DFT results

Within TM, LiTiPtGa [F-43m] is found to have a cell volume per atom of 13.9 Å^3/atom.

CsRbBa2P2 [P-4m2] was studied in DD-RSH-CAM, where its theoretical band gap equals 1.70 eV.

TaTiCo<sub>3</sub>Al<sub>3</sub> [Pmm2] was studied in rVV10 (remark: doubtful: the cells may be in different spin or electronic states, so their differences needn't come from the stated change), where its cell volume per atom equals 13.9 Å^3/atom.

Mo<sub>4</sub>Rh<sub>8</sub>Co<sub>3</sub>Ru [Cm] was studied in BEEF-vdW, where its total magnetic moment per atom equals 0.18 μB per atom.

CdGeAs<sub>2</sub> [Amm2] was studied in PET-OMAD-S (machine-learned potential), where its wavenumber of the lowest-lying optical phonon at the Brillouin zone centre (negative if imaginary) equals 20.29 cm⁻¹.

Within PET-MAD-S 1.6 (machine-learned potential), Sc<sub>2</sub>Ag<sub>2</sub>Cu<sub>2</sub>InSn [P-4m2] is found to have a wavenumber of the lowest-lying optical phonon at the Brillouin zone centre (negative if imaginary) of 35.71 cm⁻¹.

BaSiO3 [P212121] was studied in DD-r2SCANH, where its theoretical band gap equals 8.14 eV.

Within r2SCAN, FeNiF<sub>6</sub> [R-3] (in the FePdF<sub>6</sub> lattice) (remark: doubtful: the cells may be in different spin or electronic states, so their differences needn't come from the stated change) is found to have an electronic density of states near the Fermi level (within about 0.2 eV) of 0.182 states/eV per atom and a spin polarisation in the vicinity of the Fermi level of 99.97 %.

RbKCl<sub>2</sub>F<sub>12</sub> [R-3] ((11-20) in-plane biaxial strain of -1%) was studied in r2SCAN (remark: doubtful), where its electron effective mass m* equals 3.19 m_e.

Na<sub>3</sub>NbO<sub>8</sub> [I-42m] was studied in PBEsol (remark: without LO-TO splitting), where its top zone-centre optical mode equals 904 cm⁻¹.

SiSeS [P2/m] was studied in HSE06, where its theoretical band gap equals 0.91 eV.

Ba2CrNbO6 [Fm-3m] was studied in WC (remark: not the ground state), where its wavenumber of the lowest-lying optical phonon at the Brillouin zone centre (negative if imaginary) equals 130.6 cm⁻¹.

AuCuBr<sub>6</sub> [R-3] was studied in LDA, where its cell volume per atom equals 24.5 Å^3/atom.

Within vdW-DF-cx, Fe<sub>2</sub>Co<sub>3</sub>Ga [Cmmm] (remark: doubtful: it includes the strain energy of another functional's geometry) is found to have a formation enthalpy of -0.13 eV per atom.

Within PBEsol, FeRu<sub>6</sub>Zn [P4/mmm] is found to have an electronic density of states near the Fermi level (within about 0.2 eV) of 1.194 states/eV per atom.

Within r2SCAN, Fe<sub>6</sub>Si [R-3m] (under 5 GPa) is found to have an electronic density of states near the Fermi level (within about 0.2 eV) of 0.603 states/eV per atom, a spin polarisation in the vicinity of the Fermi level of -36.39 % and a maximum local spin moment of 2.524 μ_B.